DFT results

Formula, Space group, Functional, Remark, Energy of mixing from In2Ge2O7 and Al2Ge2O7 in the Fd-3m structure [meV/atom]
orthorhombic AlGe₂InO₇, Imma, LDA, doubtful: it includes the strain energy of another functional's geometry, -3.623
rhombohedral Al₃Ge₄InO₁₄, R3̄m, MACE-MPA-0 (machine-learned potential), doubtful: the cell and its end members may not have kept one structure, 4.850